* talc (Mg<sub>3</sub>Si<sub>4</sub>O<sub>12</sub>H<sub>2</sub>) in P-1: r²SCAN+rVV10 E<sub>form</sub> -2.8 eV/atom [expt.: formation enthalpy = -5897.4 kJ/mol (talc, 298 K, from the elements, adjusted for consistency with phase equilibria)]
* cesium sodium aluminum fluoride (Cs<sub>2</sub>NaAlF<sub>6</sub>) in Fm-3m: r²SCAN+rVV10 E<sub>form</sub> -3.5 eV/atom
* ordered Ba<sub>0.5</sub>Sr<sub>0.5</sub>Sn<sub>2</sub>As<sub>2</sub> in P-3m1: HSE06 E<sub>form</sub> -0.5 eV/atom
* Co6Ga2Se7S2 in Cm: r2SCAN E<sub>form</sub> -0.5 eV/atom